Q: What does DD-PBE0 on HSE06 geometries give for Sc incorporated on the Zr sublattice (ScZr) in m-zirconia (charge +1, spin 1, about C1 symmetry) (remark: a lower, rearranged state exists)?
A: The net unpaired spin on all oxygen atoms combined is 2.07 electrons, the net unpaired spin on all scandium atoms combined is -0.01 electrons and the net unpaired spin on all zirconium atoms combined is -0.06 electrons.

Task: estimate the HSE06 result for Tc incorporated on the Sn sublattice (TcSn) in rutile tin dioxide (P42/mnm) (charge +1, spin 1, about C2h symmetry).
Answer: net unpaired spin on all oxygen atoms combined 0.33 electrons, net unpaired spin on all tin atoms combined 0.06 electrons and net unpaired spin on all technetium atoms combined 1.61 electrons

Q: What does HSE06 give for the S–vacancy complex (SO–VZn) in zinc oxide (charge +1, spin 1/2, about C1 symmetry)?
A: The net unpaired spin on all oxygen atoms combined is 0.45 electrons, the net unpaired spin on all sulfur atoms combined is 0.47 electrons and the net unpaired spin on all zinc atoms combined is 0.08 electrons.

Q: What does HSE06 give for P incorporated on the Si sublattice (PSi) in zircon (ZrSiO4) (charge 0, spin 1/2, about Cs symmetry) (remark: this charge is never the stable one)?
A: The net unpaired spin on all oxygen atoms combined is 0.22 electrons, the net unpaired spin on all phosphorus atoms combined is 0.01 electrons, the net unpaired spin on all silicon atoms combined is 0.02 electrons and the net unpaired spin on all zirconium atoms combined is 0.76 electrons.